First-principles data

Within MACE-MPA-0 (machine-learned potential), orthorhombic Ni2Al (space group #36) (under 10 GPa pressure) (remark: without LO-TO splitting) is found to have a top zone-centre optical mode of 387 cm⁻¹.